formula, space group, functional, enthalpy of formation [eV atom⁻¹]
PdZn2, "P-3m1, trigonal", LDA, -0.26